Calculations on orthorhombic ordered Sc0.5In0.25Al0.25N [Cmmm, orthorhombic] with SevenNet-l3i5 (machine-learned potential) yield a bulk elastic modulus of 199 GPa.
Calculations on orthorhombic Ni2AuAg [Pmm2, orthorhombic] with MACE-MPA-0 (machine-learned potential) yield a bulk elastic modulus of 130 GPa.
Calculations on tetragonal PbAlS2F [P4/mmm, tetragonal] with PBEsol yield a bulk elastic modulus of 94 GPa.
Calculations on monoclinic InGaAlN3 [Cc, monoclinic] with PET-OMAD-S (machine-learned potential) yield a bulk elastic modulus of 168 GPa.
With SevenNet-0 (machine-learned potential), we obtain for chalcopyrite ZnGeAs2 [I-42d, tetragonal] a bulk elastic modulus of 58 GPa.
With MACE-MPA-0 (machine-learned potential), we obtain for trigonal BaCdAlSi2 [P3m1, trigonal] a bulk elastic modulus of 44 GPa.
With MACE-MPA-0 (machine-learned potential), we obtain for Sr2ScNbO6 [Amm2] a bulk elastic modulus of 123 GPa.
Calculations on tetragonal PbSiGe2 [P-4m2, tetragonal] (keeping the SnSiGe2 lattice) with PBEsol (remark: doubtful: differences from other cells or methods may come from unequal k-meshes, smearings or other settings) yield a bulk elastic modulus of 69 GPa.
Calculations on monoclinic Ge2SnN4 [Cc, monoclinic] with PBEsol yield a bulk elastic modulus of 137 GPa.
With PBEsol, we obtain for cubic BaTiO3 [Pm-3m, cubic] (keeping the PbTiO3 lattice) a bulk elastic modulus of 213 GPa. In experiments on unstrained BaTiO3 (cubic perovskite, Pm-3m), the bulk modulus is 200 GPa.
Calculations on monoclinic ordered SnSe0.25S0.25Te0.5 [P2/m, monoclinic] (keeping the Pb4SeSTe2 lattice) with PBEsol yield a bulk elastic modulus of 37 GPa.
With SevenNet-l3i5 (machine-learned potential), we obtain for MgZnGe2O6 [R3] a bulk elastic modulus of 161 GPa.
Calculations on SrBaF4 [P4/mmm] with PET-MAD-S 1.6 (machine-learned potential) yield a bulk elastic modulus of 66 GPa.
Calculations on B2 ScPt with r2SCAN yield a bulk elastic modulus of 152 GPa.
With PET-OMat-S (machine-learned potential), we obtain for rhombohedral Mn3Co4 [R-3m, rhombohedral] a bulk elastic modulus of 186 GPa.
With AM05, we obtain for Pd a bulk elastic modulus of 205 GPa. When it is measured, the bulk modulus is 189 GPa (isothermal).